DFT results

Compound, Space group, Theory, Result
CaRh6SiAs3, P-6m2, r2SCAN meta-GGA, product of resistivity and electron mean free path along the least favourable axis 21.7 ×10⁻¹⁶ Ω m²
LaZrFe2Ge2C, Cm, r2SCAN meta-GGA, bare plasma frequency ωpl 1.81 eV; root-mean-square Fermi velocity 2.29 ×10⁵ m/s; resistivity–mean free path product (ρλ) 37.6 ×10⁻¹⁶ Ω m²; lowest plasma frequency ωp 1.52 eV; largest intraband plasma frequency 2.02 eV; product of bulk resistivity and mean free path (ρ0λ) along the optimal axis 33.1 ×10⁻¹⁶ Ω m²
LaCr(AsO4)2, P-3m1, r²SCAN+U, me* (∥ ab) 2.2 mₑ
NpO2I, P21/m, r²SCAN+rVV10 shifted to the HSE06 gap, "n (λ = 589 nm, E at 4° to a) 2.57; index of refraction at 589 nm for light polarized 17° from the c-axis 3.35; principal refractive index at 589 nm approximately along b* 3.72"
YIrC2, Amm2, r2SCAN meta-GGA, product of resistivity and electron mean free path along the least favourable axis 41.2 ×10⁻¹⁶ Ω m²
EuTiV2O8, C2, r2SCAN meta-GGA, net magnetic moment μ 0.6 μB/atom
SrAuZn2In, I4mm, r2SCAN meta-GGA, real part of the relative permittivity at 633 nm -15; imaginary part of the dielectric function at 633 nm 22
Na2Tl2MnO6, C2/m, r²SCAN shifted to the HSE06 gap, calculated absorption onset relative to the band gap 0.48 eV; absorption threshold for vertical transitions at α = 10 μm⁻¹ 3.44 eV; α_direct at λ = 589 nm 0.00 per μm; photovoltaic efficiency limit of a 0.5 μm film from direct optical transitions 5.1 %
Mg8Ir2In, Cm, r2SCAN meta-GGA, formation energy -0.2 eV atom⁻¹
CsCdNpTe3, Cmcm, r²SCAN+rVV10, me* (DOS) 2.2 mₑ; NC (300 K) 8.5e+19 cm⁻³; energy separation to the next conduction band of the same spin 0.05 eV; separation between Ec↑ and Ec↓ 0.32 eV; hole effective mass mp* 0.71 mₑ; hole density-of-states effective mass 1.8 mₑ
Mo4GaSnC2, P-6m2, r2SCAN meta-GGA, lightness (L*) 76; colour parameter a* 9; b* 3; metric chroma C*ab 10
YMg2Pt4Al, R-3m, r2SCAN meta-GGA, Vzz(Al) -1.65 ×10²¹ V/m²; (Vxx − Vyy)/Vzz at the Al site 0.00; magnitude of e²qQ/h at the Al site 5.84 MHz; highest Al NQR frequency 1.75 MHz